Simulation summary

Within DFT-r2SCAN, LiCu₂Ge in Fm3̄m is found to have a net magnetization of 0.00 μB/atom.
Ca₂Bi₂O₅ in P1̄ was studied in r2SCAN+rVV10, where its net magnetization equals 0.00 μB/atom.
Within r2SCAN+rVV10, ScInSe₂ in R3̄m is found to have a net magnetization of 0.00 μB/atom.
Ti₃Sn₂O₁₀ in Cmm2 was studied in r2SCANh, where its net magnetization equals 0.00 μB/atom.
Within DFT-HSE06, Al₃BC₃ in P6₃/mmc is found to have a net magnetization of 0.00 μB/atom.
SrMgNi(PO4)2 in P-1 was studied in r2SCAN+U, where its net magnetization equals 0.00 μB/atom.
ordered In₀.₅Al₀.₅Sb in I4̄2d was studied in DFT-HSE06, where its net magnetization equals 0.00 μB/atom.
Within r2SCAN+rVV10, Cs₂SnAs₂ in Ibam is found to have a net magnetization of 0.00 μB/atom.
Within r2SCAN+rVV10, Pd3Te8 in R-3 is found to have a net magnetization of 0.00 μB/atom.
Within DFT-r2SCAN, ThHfN2 in R-3m is found to have a net magnetization of 0.00 μB/atom.
Y2Pt2O7 in Fd-3m was studied in DFT-r2SCAN, where its net magnetization equals 0.00 μB/atom.
Within HSEsol, BiTiNbO₆ in Pna2₁ is found to have a net magnetization of 0.00 μB/atom.
Ti₅O₂ in C2/m was studied in r2SCAN+rVV10, where its net magnetization equals 0.00 μB/atom.
Within r2SCANh, MgHgZn₂S₄ in I4̄ is found to have a net magnetization of 0.00 μB/atom.
Within DFT-r2SCAN, Y₅Sb₃ in P6₃/mcm (remark: the magnetic order is undecided) is found to have a net magnetization of 0.16 μB/atom.
Ca₄HfN₄ in P1̄ was studied in DFT-r2SCAN, where its net magnetization equals 0.00 μB/atom.
Within r2SCAN+rVV10, ZnZrNb₂O₈ in P2 is found to have a net magnetization of 0.00 μB/atom.
Cs₂AuHg in Amm2 was studied in DFT-r2SCAN, where its net magnetization equals 0.00 μB/atom.
Within r2SCAN+rVV10, Sr₂SiS₄ in P2₁ is found to have a net magnetization of 0.00 μB/atom.
Within DFT-r2SCAN, SrMg₃GeN₄ in Cm is found to have a net magnetization of 0.00 μB/atom.
Within DFT-r2SCAN, Pa₂Co₆C in Fm3̄m is found to have a net magnetization of 0.00 μB/atom.
Zr₃C₂Bi in P6₃/mmc was studied in r2SCAN+rVV10, where its net magnetization equals 0.00 μB/atom.
HfMoAl in Cmcm was studied in DFT-r2SCAN, where its net magnetization equals 0.00 μB/atom.
Pd₇Au₄Cd in P1̄ was studied in DFT-r2SCAN, where its net magnetization equals 0.00 μB/atom.
Cs₂Mo₃O₁₀ in C2/c was studied in DFT-r2SCAN, where its net magnetization equals 0.00 μB/atom.
Lu₂CuO₄ in I4/mmm was studied in r2SCAN+U, where its net magnetization equals 0.00 μB/atom.
Within DFT-r2SCAN, Ba₃Pd₂Au₃ in Cmcm is found to have a net magnetization of 0.00 μB/atom.
Ce₂CO in I4₁/amd was studied in DFT-r2SCAN, where its net magnetization equals 0.34 μB/atom.
Cs2NaInBi2 in Ibam was studied in r2SCAN+rVV10, where its net magnetization equals 0.00 μB/atom.
La₂MgNiO₆ in R3̄ was studied in r2SCAN+U, where its net magnetization equals 0.00 μB/atom.
LiV₄O₁₀ in P1 was studied in r2SCAN+U (remark: the magnetic order is undecided), where its net magnetization equals 0.00 μB/atom.
Within HSE06+D3, Sc₂SeS₂ in P3̄m1 is found to have a net magnetization of 0.00 μB/atom.